Computed values

Cu3Au-type Pt₃Cr by DFT-PBE → net spin moment 0.67 μB per atom; vs measured: saturation moment per atom = 0.545 μB (Cu3Au type, 0 K, ordered state)
TlAgCa2O4 [Cmmm] by DFT-r2SCAN → volumetric mass density 6.81 g/cm^3, energy above the convex hull of competing phases 16 meV per atom, E_coh 4.44 eV per atom, electronic density of states at the Fermi level N(EF) 0.07 per eV per atom
OsFeCa₂O₆ [P2₁/m] by DFT-r2SCAN → largest local moment 3.76 Bohr magnetons, net magnetization 0.00 T, energy of the lowest non-ferromagnetic order relative to the ferromagnetic state -183.1 meV per magnetic atom
Cu₂Os₆La₆Br₃ [P3m1] by DFT-PBE → formation energy per atom -0.60 eV per atom